DFT results

VMn2Si [Fm-3m] was studied in BLYP, where its density of states within about 0.2 eV of the Fermi energy equals 0.638 states/eV per atom, its ⟨vF⟩ equals 2.360 10⁵ m/s, its DOS spin polarization near EF equals -74.33 % and its maximum local spin moment equals 0.700 μB.